Calculations on bcc Mo(111) roughened by 0.5 monolayer of its own atoms on random lattice sites (mean of 2 samples, 155 Å² surface cell) with LAK + Boltzmann transport (remark: the same calculation in r2SCAN missed its lab check) yield a diffuseness 1 - p of electron scattering (share of drift momentum lost, 0 if specular) of 0.856 and an added resistivity times thickness per surface of a thick film of 10.18 μΩ cm nm.
Calculations on fcc rhodium (100) surface with 4.3 oxygen atoms per square nanometer, deposited at random sites and annealed (mean of 2 samples, 116 Å² surface cell) with LAK + Boltzmann transport (remark: the same calculation in r2SCAN missed its lab check; the samples are probably one ordered structure) yield a diffuseness 1 - p of electron scattering (share of drift momentum lost, 0 if specular) of 0.996 and an added resistivity times thickness per surface of a thick film of 6.57 μΩ cm nm.